Formula & Case & Functional & Remark & Result \\
\hline
intermediate of the gas-phase ligand exchange Rh(hfac)(CO)2 + AlH3 → RhH(CO)2 + AlH2(hfac) & singlet, with both the old and the new bonds; hfac: hexafluoroacetylacetonate & r2SCAN-D4//ωB97X-D3(BJ) & not checked against measurements & relative enthalpy at 298 K (vs. separated reactants) -134.1 kJ/mol \\
amorphous Ga-Zn oxide (Ga:Zn = 1:1) & O atom (bonded to 2 Ga and 1 Zn; to 2 Ga and 2 Zn without the defect; 2.82 Å from the defect) at an O vacancy (charge 0; the missing O was bonded to 1 Ga and 3 Zn; nearest metals Zn at 1.5 Å, Ga at 1.7 Å, Zn at 1.8 Å, Zn at 2.5 Å and Ga at 3.3 Å) & DFT-r2SCAN & such values missed their lab check; a learned potential made the glass & ¹⁷O quadrupolar coupling constant C_Q 3.55 MHz; η (EFG) 0.46 \\
bare Mo(110) & C atom (bonded to 2 F and C, and to 2 Mo of the surface) of intact adsorbed hexafluorobutadiene, coverage 0.89 per nm² & r2SCAN ΔSCF on r2SCAN+rVV10 geometries & not checked against measurements; at best metastable, as a reacted form is lower & chemical shift of the carbon 1s binding energy relative to C with 2 F and one C as neighbours in C$_4$F$_6$ vapour after adding the work function of the surface without adsorbate -3.63 eV; ΔBE_initial(C 1s) vs C bonded to 2 F and C in gas-phase C$_4$F$_6$ (adsorbate-free surface WF added) -0.59 eV; C 1s final-state shift vs. C bonded to 2 F and one C in gas-phase C$_4$F$_6$ after addition of the adsorbate-free substrate's work function -3.04 eV \\
perovskite phase of NdLuO$_3$ & stress-free Pnma structure, pseudocubic axes a ≤ b ≤ c, single domain, 0 K, constant strain & DFT-PBEsol & not checked against measurements & effective dielectric constant along the c axis over a ±1 MV/cm field range 29.0; induced dipole moment per unit volume along c in a 1 MV/cm field 2.48 μC cm⁻²; energy storage density at 1 MV/cm along c 1.23 J/cm³ \\